Simulation summary

Formula & Case & Functional & Normal component of the SiF kinetic energy after 9.45 fs [eV] & Normal component of the SiF kinetic energy after 20.08 fs [eV] & Normal component of the SiF kinetic energy after 33.76 fs [eV] & Normal component of the SiF kinetic energy after 50.28 fs [eV] & Normal component of the SiF kinetic energy after 68.81 fs [eV] & Normal component of the SiF kinetic energy after 91.69 fs [eV] \\
\hline
Si(111) with one chemisorbed fluorine atom on every atop site & recoil ejection of SiF from the surface, single 7.628 eV recoil event, entire SiF fragment knocked perpendicularly away from the surface, initially held by 3 Si–Si bonds with its Si atom 1.61 Å lower than the highest atom, lateral cell area 1.15 nm², 0 K & r²SCAN molecular dynamics & 6.71 & 4.59 & 2.58 & 1.92 & 1.48 & 1.13 \\